Computed values

With vdW-DF-cx, we obtain for hexagonal GST147 (space group P-3m1, No. 164) an energy of formation of -0.11 eV per atom. Measurements on GeSb4Te7 (P-3m1) find a formation enthalpy of -135.32 kJ/mol (layered tetradymite-like, 298 K, silver-saturated, extrapolated from 455-505 K, EMF of galvanic cells).

With GGA-PBE, we obtain for HoB<sub>2</sub>C (space group Pbam, No. 55) an energy of formation of -0.54 eV per atom.

With r²SCAN, we obtain for Ba<sub>2</sub>Pt<sub>3</sub>Zn<sub>14</sub> intermetallic (space group R-3m, No. 166) an energy of formation of -0.36 eV per atom.

With GGA-PBE, we obtain for dichromium pentafluoride (space group P-1, No. 2) an energy of formation of -2.48 eV per atom.